Q: What does vdW-DF-cx give for 2H-WSe$_{2}$ (-1.6% uniaxial strain along [1-100])?
A: The E(ε) − E(0) is 3.094 meV per atom and the uniaxial tensile stress (negative in compression) is -3.138 GPa.